According to r²SCAN+rVV10, ScAl₃ (111) (Pm-3m) on AgCoO₂ (0001) (P6₃/mmc) (remark: this method failed a lab check: work of separation) has a work of separation (WoS) of 2.31 J m⁻². According to r²SCAN+rVV10 with HSE06 band edges, a Ca₃PN (110) (Pm-3m)/Ca₃WO₆ (10-1) (P2₁/c) junction has a barrier height for holes going from Ca₃PN to Ca₃WO₆ of 4.04 eV and a barrier height for electrons going from Ca₃WO₆ to Ca₃PN of 1.04 eV. At the r²SCAN+rVV10 with HSE06 band edges level, a Zr (0001) (P6₃/mmc) contact on Ga₂S₃ (010) (Cc) (remark: this method failed a lab check: a barrier's change between two metals on one substrate) shows a φBn of 1.39 eV and a φBp of 1.59 eV. At the r²SCAN with hybrid band edges level, the a-Sc₀.₆Y₀.₄O₀.₉₁N₀.₃₉–GaN interface (remark: a learned potential made the glass; this method failed a lab check: barrier for electrons) shows a ΔEc (Sc₀.₆Y₀.₄O₀.₉₁N₀.₃₉ relative to GaN) of 1.235 eV. At the r²SCAN+rVV10 level, Fm-3m Pd(110) on Fd-3m La2Zr2O7(110) shows a shortest nearest-neighbor distance across the interface of 2.02 Å and an interface dipole of 1.36 eV. According to r²SCAN, NiSi₂(001)/Si(001) interface with Sb substituted for Si (2D concentration of 1.69×10¹⁴ atoms per cm²) (remark: an idealized interface; this method failed its lab check) has an energy at the Si site in bulk NiSi₂ relative to the main interface site of 1.23 eV. At the r²SCAN+rVV10 with HSE06 band edges level, Rh (001) deposited on Y₂Si₂O₇ (110) shows a φBn of 2.86 eV. At the r²SCAN+rVV10 level, BaS₃ (100) (P-42₁m) on ZnF₂ (110) (P4₂/mnm) shows a work of separation (WoS) of 1.09 J m⁻², a shortest nearest-neighbor distance across the interface of 2.36 Å and an interface dipole of -0.93 eV. According to r²SCAN+rVV10, single-layer MoSSe (Se side down)/Cd (0001) has an unrelaxed work of adhesion of 0.444 J m⁻², an interfacial separation d_int of 3.272 Å, a contact work function of 3.873 eV and a change in E_vac after adding the 2D layer of 1.017 eV. According to r²SCAN, a film of ScNiGa₂ on BAs (001) has a specific interface energy γi of 0.70 J m⁻². At the r²SCAN+rVV10 level, Sn (100) deposited on ZnGa₂O₄ (001) (remark: this method failed a lab check: a work of adhesion's change between two substrates) shows an interfacial cleavage energy of 0.73 J m⁻², a work of adhesion (lesser of the work of separation and twice the metal surface energy) of 0.73 J m⁻² and a contact angle (CA) of 77 °. At the r²SCAN level, a film of Ni₂In on AlGaN₂ (10-10) shows a specific interface energy γi of 1.45 J m⁻². At the a dielectric-dependent hybrid with spin–orbit coupling level, a La₀.₅Bi₀.₅Ga₀.₇₅Sc₀.₂₅O₃/CaSnO₃ heterostructure, pseudomorphic on La₀.₅Bi₀.₅Ga₀.₇₅Sc₀.₂₅O₃(001) shows a barrier height for holes going from La₀.₅Bi₀.₅Ga₀.₇₅Sc₀.₂₅O₃ to CaSnO₃ of 1.582 eV, a calculated Eg(La₀.₅Bi₀.₅Ga₀.₇₅Sc₀.₂₅O₃) of 3.954 eV and a calculated Eg(CaSnO₃) of 5.110 eV. According to r²SCAN+rVV10, TiN (001) deposited on TiSi (210) has an interfacial cleavage energy of 1.69 J m⁻², a work of adhesion (lesser of the work of separation and twice the metal surface energy) of 1.69 J m⁻², a contact angle (CA) of 93 ° and an equilibrium interface separation deq of 1.75 Å. According to r²SCAN, a film of VPd₂ on AlGaN₂ (0001) has a specific interface energy γi of 1.51 J m⁻². According to r²SCAN+rVV10 with HSE06 band edges, a Sc₅Si₃ (0001) (P6₃/mcm) contact on K₂PtCl₄ (100) (P4/mmm) (remark: this method failed a lab check: a barrier's change between two metals on one substrate) has a φBn of 0.46 eV and a φBp of 2.61 eV.